First-principles data

| Formula | Case | Method | Remark | Mean ICOHP of the intact back bonds to Hf before the modification (surface O bonded to 1 H of the added atoms) [eV] | Mean ICOHP of the intact back bonds to Hf after the modification (surface O bonded to 1 H of the added atoms) [eV] |
|---|---|---|---|---|---|
| amorphous HfO₂, initial OH coverage 6.7 nm⁻², adsorbed HF amount 1.7 nm⁻² | periodic surface cell, 1.20 nm² in area | r²SCAN+rVV10 | a rebuilt layer, which a real surface needn't reach; from a provisional projection; one patch of a glass that a learned potential made | -4.53 | -3.08 |